## single copper adatom on copper (111) with cobalt on a quarter of the top-layer lattice sites
RPBE results
remark: not checked against measurements; the added element's arrangement is assumed
lowest hopping diffusion barrier: 0.120 eV